Simulation summary

crystal & case & functional & remark & surface excess stress per side of the slab, parallel to the 7.00 Å cell axis (negative if compressive) [N/m] & surface excess stress per side of the slab, at right angles to the 7.00 Å cell axis (negative if compressive) [N/m] & magnitude of the excess shear stress per face along the 7.00 Å cell edge [N/m] \\
\hline
slab model of the orthorhombic Pca21 HfO$_2$ (111) surface (free-standing, 5 cation layers) & biaxially strained by -1.5%, bare surfaces, polar axis [001] & r2SCAN+rVV10 & not checked against measurements; includes the effect of the field from its faces' net charge & 3.42 & 4.46 & 0.25 \\